| crystal | system | functional | remark | isotropic ²⁹Si hyperfine coupling a [MHz] | axial ²⁹Si hyperfine coupling b (A∥ = a + 2b) [MHz] |
|---|---|---|---|---|---|
| c-Si | carbon-antimony pair (C(Si)–Sb(Si)), charge 0, spin 1/2, about C3v symmetry, nucleus: Si with 4 Si at 2.36 Å, 8.08 Å from the atom with the most spin, mean of 3 alike | PBEsol on HSE06 geometries | the isotropic part lacks core polarization | -21.1 | -1.00 |